First-principles data

freestanding (100)-oriented nonpolar Pbcn HfO$_2$ thin film with a thickness of 6 cation layers, indexed on a 4.9 × 5.7 × 5.2 Å cell, with 1 × (O replaced by 2 F) on each face per 30 Å² cell
functional: r2SCAN+rVV10
remark: not checked against measurements
surface excess stress parallel to the cell edge of length 5.20 Å (positive values indicate tension): -1.15 N/m
surface stress f$_⊥$ (perpendicular to the 5.20 Å cell edge, positive for tension): -0.23 N/m
abs. shear surface stress (along the 5.20 Å cell axis): 0.00 N/m

10-cation-layer free-standing (11$\bar{2}$0) slab of hexagonal wurtzite ZnO (P63mc), with 4 H2O taken up on each face per 29 Å² cell
functional: r2SCAN+rVV10
remark: not checked against measurements
surface excess stress parallel to the cell edge of length 5.20 Å (positive values indicate tension): -0.12 N/m
surface stress f$_⊥$ (perpendicular to the 5.20 Å cell edge, positive for tension): 0.19 N/m
abs. shear surface stress (along the 5.20 Å cell axis): 0.46 N/m